First-principles data

[DFT-PBEsol] Ag₃NiCo₄ in #65: mean distance from Co to its 12 nearest neighbours = 2.628 Å
[r2SCAN+D3(BJ)-ATM] RhTi₂ in #139, (001) surface, film thickness 4.8 Å: density of states within about 0.2 eV of the Fermi level = 1.581 states/eV per atom
[DFT (r2SCAN)] HfCoFeSi₂ in #119: lattice constant a = 3.765 Å, lattice constant c = 9.317 Å, density = 8.786 g/cm³, mean distance to the nearest neighbour = 2.349 Å, shortest distance between two atoms = 2.209 Å
[EAM (force field)] Fe2Pd7 in Fmmm (remark: without LO-TO splitting): highest zone-center phonon = 219 cm-1
[r2SCAN+D3(BJ)] AgBrCl in #11, nanosheet, 1 monolayer: mean distance to the nearest neighbour = 2.506 Å, height between the outermost atoms = 3.298 Å, lattice constant a = 3.584 Å, lattice constant b = 7.295 Å
[DFT (r2SCAN)] NiRu₂B₂ in #127, neutral V_Ru, 40-atom supercell: mean outward shift of the defect site's first shell of neighbours = -0.034 Å, largest shift of a host atom = 0.198 Å
[DFT-PBEsol] AgCd in Pm-3m, (110) surface, 7.0 Å film (remark: doubtful: the cells may differ in a second way, such as a distortion that only some of them made, so their differences needn't come from the stated change): work function = 4.4 eV
[DFT-PBEsol] full-Heusler FeCo₂Si, Bi_Fe, with 25% bismuth: density of states within about 0.4 eV of the Fermi level = 0.905 states/eV per atom, spin polarisation near the Fermi level = -51.13 %, net spin moment of the cell = 17.26 μB, largest spin moment on one atom = 2.744 μB
[DFT-PBEsol] LiCsI₂ in #71, neutral V_Cs, supercell size: 32 atoms, reference: pure elements (remark: doubtful): formation energy = 4.2 eV
[DFT-PBEsol] Tl₃Sm in #221: magnetic moment = 1.5 μB/atom
[DFT (LDA)] Ni₂PtPdHf₄Si₄ in #6: hole mass (harmonic mean over directions) = 0.740 m_e, energy of mixing from Hf2PtNiSi2 and Hf2PdNiSi2 in the R3m structure = 0.248 meV/atom
[DFT-PBEsol] C-type Gd₂O₃, Rh_Gd (site 1 of 2), 1 out of 16: theoretical widest gap near the Fermi level = 1.642 eV, theoretical gap between filled and empty levels = 1.642 eV [expt.: undoped Gd2O3 (bixbyite, Ia-3): band gap 5.3 eV]
[DFT (r2SCAN)] D011 Al₃Ni, (001) surface, film thickness 12.0 Å: theoretical band gap = 0.0 eV [expt.: bulk Al3Ni (Pnma): band gap 0 eV (metallic, no gap)]
[BEEF-vdW] HgSb2 in P-3m1, neutral O interstitial, 27-atom cell, Sb-rich (remark: doubtful: it includes the strain energy of another functional's geometry): formation energy = -1.0 eV
[r2SCAN+D3(BJ)] Ga₈Te₃Se₅ in #156, P_Se (site 5 of 5), with 6.67% phosphorus: lattice constant a = 3.885 Å, lattice constant c = 32.24 Å, mean distance from the doped site to its 3 nearest neighbours = 2.344 Å, change in volume per atom = -1.222 %
[DFT (r2SCAN)] Sc₂As in #189, (101̄0) surface, film thickness 6.3 Å: density of states within about 0.2 eV of the Fermi level = 1.056 states/eV per atom